## the reaction cyclo[C(C(CH2)2)CH(O)CHC(C)CHCH]* → cyclo[C(C(CH)(CH2))CH(O)CHC(C)CHCH]* + H* on Ru(0001)
r2SCAN+rVV10//rev-vdW-DF2 results
remark: not checked against measurements
reaction energy E_rxn, non-interacting separate adsorbates: 0.24 eV

## Ca–V pair (neutral atoms, isolated), vs. E_cm, classical scattering on the repulsive part of V(r), lowest state found
scalar-relativistic CCSD(T) results
remark: not checked against measurements; a point of its curve is missing; less sure, as one determinant describes the pair poorly
σ_m at 100 eV: 3.27 Å²
σ_m at 300 eV: 1.89 Å²
σ_m at 1000 eV: 0.968 Å²
σ_m at 3000 eV: 0.451 Å²

## fragmentation of an isolated WCl5(NH2) molecule into WCl5⁻ and NH2 upon electron attachment
PBE0-D3(BJ)//ωB97X-D3(BJ) results
remark: not checked against measurements
thermochemical threshold at 0 K: -1.04 eV

## β-Si3N4 (P63/m), Se on N's site, on the N site with 3 Si neighbours at a mean 1.74 Å, net spin 0 μB at charge -1 and 1 μB at charge -2, in a metastable form at charge -1
HISS results
remark: it has rearranged away from the named sites; one charge is never the lowest (negative U); such barriers missed their lab check, and real ones can be far lower
Marcus barrier height for electron trapping at the defect with charge -1: 0.05 eV

## polar orthorhombic (Pca21) ZrO2 with Ni on 6.25% of the cation sites and compensating vacancies on 3.12% of the O sites, no applied stress, random alloy modelled by one Zr30Ni2O62 SQS, single-domain, axis convention: 1 the longest axis, 3 parallel to P on the fluorite-referenced branch
r2SCAN+rVV10 results
remark: not checked against measurements
piezoelectric tensor element e33: -0.79 C/m²
piezoelectric tensor element e31: -0.30 C/m²
piezoelectric tensor element e32: -1.41 C/m²
piezoelectric tensor element e15: 0.00 C/m²
piezoelectric tensor element e24: 0.84 C/m²

## dissociation of adsorbed MoOBr into MoBr* and O* on Si-terminated Mo3Si(110)
optB88-vdW//rev-vdW-DF2 results
remark: the same calculation in rev-vdW-DF2 missed its lab check
transition-state energy relative to the adsorbed reactant: 0.86 eV

## self-trapped hole center in the peroxide configuration (q = +2) in amorphous In-Ga-Zn oxide (2:1:1 cation ratio), on atoms within a few Å of an O site at the top of the valence band, originally bonded to Zn at 1.98 Å, In at 2.15 Å, In at 2.17 Å, In at 2.32 Å, Fermi level at the conduction band minimum, against the perfect film
HSE06 (relaxed in HSE06) results
remark: a learned potential made the glass; not checked against measurements, and a related check on crystals missed; one site in one model
energy of formation for charge state +2: 2.28 eV

## 4H-carborundum, nitrogen interstitial (N_i)
r2SCAN with HSE06 band edges results
remark: a lower state may be missing
lower limit of the stable charge states: -1 e

## a-Ga-Zn-O (cation ratio Ga:Zn = 1:5), O atom (bonded to 1 Ga and 2 Zn; 3.42 Å from the defect) at an O vacancy (charge +2; the missing O was bonded to 4 Zn; nearest metals Zn at 2.4 Å, Zn at 2.5 Å, Zn at 2.5 Å, Zn at 2.7 Å and Zn at 3.6 Å)
DFT (r2SCAN) results
remark: not checked against measurements; a learned potential made the glass; without the cell's charged background, about 0.2 eV higher per unit of positive charge; with the core hole its sign may differ
initial-state O 1s core-level binding energy shift relative to the O average in the defect-free film: 0.22 eV
initial-state O 1s core-level binding energy shift relative to the same atom in the defect-free structure: 0.40 eV

## amorphous In-Ga oxide (In:Ga = 3:1), O atom (bonded to 4 In; 3.38 Å from the defect) at interstitial H (charge -1; as H on metal; nearest metals In at 1.8 Å, In at 2.2 Å, In at 2.5 Å, In at 3.0 Å and In at 3.1 Å)
HSE06 on r2SCAN geometries results
remark: such values missed their lab check; a learned potential made the glass; usually not the lowest form at this charge
¹⁷O quadrupole coupling constant (C_Q): 3.20 MHz

## gas-phase dissociative ionization e⁻ + InMe(NMe2) → In(NMe2)⁺ + CH3 + 2 e⁻
PBE0-D3(BJ)//ωB97X-D3(BJ) results
remark: not checked against measurements
thermochemical threshold at 0 K: 7.56 eV

## amorphous InGaZnO4 (cooled at 270 K/ps), O atom (bonded to 2 Ga and 1 Zn at 1.85 to 2.03 Å), defect-free, quenched sample 1
DFT (r2SCAN) results
remark: such values missed their lab check; a learned potential made the glass
¹⁷O quadrupole coupling constant (C_Q): 4.77 MHz
asymmetry η_Q of the quadrupole coupling tensor: 0.24

## gas-phase dissociation Mo(acac)2 → Mo(acac) + acac, acac: acetylacetonato
PBE0-D3(BJ)//ωB97X-D3(BJ) results
remark: not checked against measurements; a ground state's spin is unsure
ΔE_diss(0 K): 5.46 eV

## HF2⁻ attack on a GeH(SiH3)F-SiH3 cluster representing SiGe with Ge–Si bond rupture in aqueous medium, with 3 extra explicit water molecules and 1 M etchant, via an associative route
LC-ωPBE-D3(BJ)/SMD//B3LYP-D4 results
remark: this method missed its lab check; rough, as its top isn't a saddle; ωB97M-V's barriers for Ge and SiGe are far above those from measured etch rates
maximum Gibbs energy rise from the reactants or any minimum to a later transition state at 25 °C: 161.8 kJ/mol
log10(k_Eyring/s⁻¹) per bond at 25 °C with 1 mol/L etchant: -15.6

## a-In-Ga-O (cation ratio In:Ga = 1:1), Ga atom (bonded to 5 O; 3.71 Å from the defect) at an O vacancy holding one H (charge -1; as H on metal; the missing O was bonded to 1 In and 2 Ga; nearest metals Ga at 1.9 Å, Ga at 2.0 Å, In at 2.2 Å, In at 3.1 Å and Ga at 3.2 Å)
LAK on r2SCAN geometries results
remark: such values missed their lab check; a learned potential made the glass; it may ionize in a larger cell; metals trap two of the electrons, and in HSE06 such forms are almost never as stable as charge +1
NQCC C_Q for Ga-71: 17.4 MHz

## Sc in place of Ga at the 180° domain wall on (21-30) in wurtzite GaN, an IDB* with a kink every 2½ cells, whose step moves those kinks, charge 0, one defect per 87 Å² of wall
r2SCAN on r2SCAN+rVV10 geometries results
remark: not checked against measurements
energy barrier for the DW to step through the point defect, easy direction of motion: 0.940 eV
energy barrier for the DW to step through the point defect, hard direction of motion: 0.946 eV
largest overall uphill energy for the domain wall to get past the defect, easier of the two directions: 1.252 eV
E_a for domain-wall motion past the defect (overall, hard direction): 1.284 eV
pristine-wall migration barrier for the same area of wall: 1.135 eV

## Ar–Au pair (neutral atoms, isolated), lowest electronic state found, relative to the separated-atom limit
scalar-relativistic ωB97M-V results
remark: not checked against measurements
E_int at R = 2.2 Å: 1.131 eV
E_int at R = 2.4 Å: 0.547 eV
E_int at R = 2.6 Å: 0.259 eV
E_int at R = 2.8 Å: 0.111 eV
E_int at R = 3 Å: 0.035 eV

## aqueous conversion of [CeO(H2O)6]²⁺ (pentagonal bipyramidal, singlet) to [CeO(H2O)5]²⁺ (octahedral, singlet), any H2O consumed or released counted as liquid water
ωB97M-V/SMD//B3LYP-D4 with no outer waters results
remark: not checked against measurements
standard free energy change ΔG° at 25 °C: 8.7 kJ/mol

## polar Pca2₁ ZrO2 with anion-site N at 3.12% and charge-compensating O vacancies at 1.56% of the O sites, (001) film under -2% biaxial epitaxial strain, Zr32O61N2 cell
DFT (PBEsol) results
remark: not checked against measurements
lattice parameter a: 5.146 Å
lattice constant b: 4.953 Å
lattice constant c: 5.160 Å

## freestanding (110)-oriented monoclinic ZrO2 (P21/c) thin film with a thickness of 8 cation layers, under -1.5% biaxial strain, clean surfaces
r2SCAN+rVV10 results
remark: not checked against measurements; the k-mesh can miss a band edge
ionisation potential averaged over the two faces: 5.98 eV
electron affinity E_vac − E_C (avg. of both sides): 1.83 eV
calculated bandgap energy (counting any surface states): 4.1 eV

## gaseous MnF4, name: manganese tetrafluoride
ωB97X-D3(BJ) results
shortest center-to-ligand Mn-F distance: 1.680 Å
longest Mn–F distance from the central atom to a ligand: 1.722 Å
θ_min(F–Mn–F): 102 °
largest fluorine–manganese–fluorine bond angle: 138 °

## hexagonal osmium (P63/mmc, no. 194), freestanding NW (wire axis ∥ [0001], D = 0.64 nm), 10 atoms per unit cell, T = 300 K, transport along the wire axis
RPBE on rescaled r2SCAN geometries results
remark: not checked against measurements; functionals differ widely on its moments
G_ball: 5.69 G₀
ballistic Landauer conductance per cross-sectional area G/A: 1.33 ×10¹⁵ S/m²
area-normalized ballistic conductance relative to bulk: 0.942
relative conductivity σ/σ_bulk (constant-τ approximation, same τ for both): 0.520
fraction of the ballistic conductance carried by the more conductive spin channel: 50 %

## CH2C(O)CHCCHC(ads) → CCHCCHCO(ads) + CH2(ads) on Rh(111)
rev-vdW-DF2 results
remark: this method missed its lab check
transition-state energy relative to the adsorbed reactant: 1.11 eV

## gas-phase dissociation Et2S2⁻ → CH3CH2SS + C2H5⁻, parent molecule: diethyl disulfide
ωB97M-V//ωB97X-D3(BJ) results
remark: not checked against measurements
ΔE_diss(0 K): 2.89 eV